Computed values

## chalcopyrite GaAgSe2 (space group I-42d)
DFT-r2SCAN results
D_calc: 5.60 g/cm³
E_compound − E_competing phases: -39 meV atom⁻¹
cohesive energy E_c: 3.23 eV atom⁻¹
measured: density 5.84 g/cm³ (chalcopyrite, X-ray), cohesive energy 3.651 eV per atom (mass spectrometry)